{"formula": "AlVSe4", "sg": "P2/m, #10", "case": "at the lattice parameters of AlTaSe4", "xc": "rev-vdW-DF2", "average nearest-neighbor distance [Å]": 2.522, "mean distance d_avg of the 6 nearest atoms from the V site [Å]": 2.517}
{"formula": "Ti2GaN", "sg": "P6_3/mmc, #194", "case": "uniaxially strained by +2.25% along [0001], zero transverse strain", "xc": "DFT-r2SCAN", "average nearest-neighbor distance [Å]": 2.269, "shortest N–X distance (X in the first shell) [Å]": 2.088, "longest N–X distance (X = first-shell neighbor) [Å]": 2.088}
{"formula": "Co5Cu", "sg": "P2/m, #10", "case": "+3% (010) biaxial strain, out-of-plane dimension fixed", "xc": "DFT-PBEsol", "average nearest-neighbor distance [Å]": 2.453, "shortest Co–X distance (X in the first shell) [Å]": 2.453, "longest Co–X distance (X = first-shell neighbor) [Å]": 2.561}
{"formula": "Sc2FeTl4Sn2", "sg": "I4/mmm, #139", "case": "at the lattice parameters of Sc2FeAl4Sn2", "xc": "DFT-PBEsol", "average nearest-neighbor distance [Å]": 2.568, "mean distance d_avg of the 3 nearest atoms from the Tl site [Å]": 2.634}
{"formula": "orthorhombic molybdenum(VI) fluoride", "xc": "r²SCAN+D3(BJ)", "average nearest-neighbor distance [Å]": 1.836, "shortest Mo–X distance (X in the first shell) [Å]": 1.834, "longest Mo–X distance (X = first-shell neighbor) [Å]": 1.839}
{"formula": "Co5PtCu", "sg": "I4mm, #107", "case": "at the lattice parameters of Co5NiCu", "xc": "DFT-PBEsol", "average nearest-neighbor distance [Å]": 2.411, "mean distance d_avg of the 12 nearest atoms from the Pt site [Å]": 2.542}
{"formula": "CsCrSO6", "sg": "P312", "case": "on the lattice of CsMoSO6", "xc": "DFT-r2SCAN", "average nearest-neighbor distance [Å]": 1.876, "mean distance d_avg of the 6 nearest atoms from the Cr site [Å]": 1.911}
{"formula": "Pb3Ti2SnO9", "sg": "Cm, #8", "case": "uniaxially strained by -4.5% along [001], zero transverse strain", "xc": "DFT-r2SCAN", "average nearest-neighbor distance [Å]": 2.031, "shortest Sn–X distance (X in the first shell) [Å]": 1.993, "longest Sn–X distance (X = first-shell neighbor) [Å]": 2.120}